formula, symmetry, case, theory, result
Cu3PSb, "P-6m2, no. 187", at 5 GPa, revPBE+D3(BJ), mean density of states in a window of roughly ±0.2 eV centred on EF 0.647 states/eV per atom
LaNiZn2, "Cmmm, no. 65", +2.4% uniaxial strain along [010], DFT (PBE), mean density of states in a window of roughly ±0.2 eV centred on EF 0.632 states/eV per atom
CuGeS5Sb2, "P3m1, no. 156", +0.5% biaxial strain in the (0001) plane, rev-vdW-DF2, mean density of states in a window of roughly ±0.2 eV centred on EF 0.472 states/eV per atom; elastic strain energy 0.321 meV/atom; direction-averaged in-plane stress σip (positive for tension) 0.525 GPa
Ca3In, "Fm-3m, no. 225", -, WC, mean density of states in a window of roughly ±0.2 eV centred on EF 0.665 states/eV per atom; average band velocity magnitude at EF 4.155 10⁵ m/s
AgH3OZn2, "P4/mmm, no. 123", -, DFT (PBE), mean density of states in a window of roughly ±0.2 eV centred on EF 0.112 states/eV per atom
B3InN3P, "P3m1, no. 156", -, PBE+D3(BJ), mean density of states in a window of roughly ±0.2 eV centred on EF 0.405 states/eV per atom
HfS4V, "P2/m, no. 10", -, DFT (PBE), mean density of states in a window of roughly ±0.2 eV centred on EF 0.437 states/eV per atom; spin polarisation near the Fermi level 89.64 %; highest spin moment of any atom 1.323 μB
CNNbTa, "Pmm2, no. 25", -, SCAN, mean density of states in a window of roughly ±0.2 eV centred on EF 0.501 states/eV per atom
GaNaSSe, -, 2D form, r2SCAN meta-GGA, mean density of states in a window of roughly ±0.2 eV centred on EF 1.355 states/eV per atom
Co2NiSi6, Immm, at 15 GPa, DFT-LDA, mean density of states in a window of roughly ±0.2 eV centred on EF 0.199 states/eV per atom
CuGeMg2O4, "Cm, no. 8", +1.5% uniaxial strain along [001], DFT-LDA, mean density of states in a window of roughly ±0.2 eV centred on EF 0.341 states/eV per atom
PdPtSn8, "C222, no. 21", +1% uniaxial strain along [100], SCAN, mean density of states in a window of roughly ±0.2 eV centred on EF 0.318 states/eV per atom